{"compound": "Si", "system": "pair made of a substitutional Au atom and a substitutional In atom, charge 0, spin 1, about C3v symmetry, nucleus: Si with 4 Si at 2.35 to 2.36 Å, 5.72 Å from the atom with the most spin, mean of 3 alike", "method": "PBEsol on HSE06 geometries", "remark": "the ground state is unsure; the isotropic part lacks core polarization", "A_iso(²⁹Si) [MHz]": -5.15, "anisotropic ²⁹Si hyperfine constant b (A∥ = a + 2b) [MHz]": -1.38}
{"compound": "beta-SiC", "system": "Au-on-Si substitution, 3C polytype, charge -2, spin 1/2, about Cs symmetry, nucleus: Si with 4 C at 1.84 to 1.91 Å, 1.84 Å from the atom with the most spin, mean of 2 alike", "method": "r2SCAN on HSE06 geometries", "remark": "the isotropic part lacks core polarization", "A_iso(²⁹Si) [MHz]": 17.2, "anisotropic ²⁹Si hyperfine constant b (A∥ = a + 2b) [MHz]": -0.20}
{"compound": "beta-Si3N4", "system": "Se-on-N substitution, charge +2, spin 1/2, on the N site with 3 Si at a mean 1.73 Å, about C3h symmetry, nucleus: Si with 3 N at 1.68 to 1.69 Å and 1 Se at 2.25 Å, 2.25 Å from the atom with the most spin, mean of 3 alike", "method": "HSE", "remark": "the isotropic part lacks core polarization", "A_iso(²⁹Si) [MHz]": 9.15, "anisotropic ²⁹Si hyperfine constant b (A∥ = a + 2b) [MHz]": 0.47}
{"compound": "HfSiO4", "space_group": "I41/amd", "system": "Al on Si's site next to P on Si's site, charge +1, spin 1/2, about Cs symmetry, nucleus: Si with 4 O at 1.63 Å, 3.31 Å from the atom with the most spin", "method": "r2SCAN on HSE06 geometries", "remark": "the isotropic part lacks core polarization", "A_iso(²⁹Si) [MHz]": 3.02, "anisotropic ²⁹Si hyperfine constant b (A∥ = a + 2b) [MHz]": -0.27}